Crystal & Symmetry & System & Functional & Remark & Result & experimental value \\
\hline
Sb2Te3 & R-3m & sheet, 2 layers & PBE+D3(BJ) & - & mean electron mass 0.09 m_e & - \\
In5GaTe4Se2 & - & sheet & HSE06@PBE & - & ionization energy 5.85 eV & - \\
Cr & - & (111) film, about 7 Å thick, with Mn for the outermost Cr & DFT (LDA) & doubtful & work function 4.40 eV & - \\
Si9Ge3N16 & P1 & - & AM05 & - & calculated widest gap near the Fermi level 3.769 eV; calculated gap between filled and empty levels 3.769 eV & - \\
Hf$_3$S$_4$Se$_2$ & - & two-dimensional structure & DFT-PBE & - & ionization energy 5.79 eV & - \\
Zr$_4$CN$_3$ & #12 & (010) face, slab thickness = 6.5 Å & DFT-PBE & - & work function 2.71 eV & - \\
HfGeO4 & Cmmm & (100) surface, 9.7 Å film & DFT-PBEsol & doubtful: it includes the strain energy of another functional's geometry & surface energy 1.11 J/m2 & - \\
ZrTiSe4 & P2/m & sheet, 1 layer & PBE+D3(BJ) & - & work function 5.25 eV & - \\
TaMoN$_2$ (tantalum molybdenum nitride) & #156 & C-for-N substitution (site 4 of 4), doped with 25% carbon & DFT-r2SCAN & - & lattice constant a 2.923 Å; lattice constant c 11.47 Å; mean distance from the doped site to its 6 nearest neighbours 2.222 Å; change in volume per atom 1.846 % & - \\
In2GaAlO6 & R3 & - & DFT-PBE & - & energy of formation -1.94 eV/atom & - \\
YNbO4 & P2/c & - & DFT-r2SCAN & - & lattice constant a 5.108 Å; lattice constant b 5.432 Å; lattice constant c 5.313 Å; density 5.565 g/cm³; mean distance to the nearest neighbour 1.969 Å; β of the conventional cell 95.71 ° & YNbO4 (C2/c): density 5.52 g/cm³ \\
PtGe$_2$ (platinum germanide) & #58 & (010) face, slab thickness = 15.7 Å & DFT-PBEsol & doubtful: it includes the strain energy of another functional's geometry & surface energy 1.22 J/m2 & - \\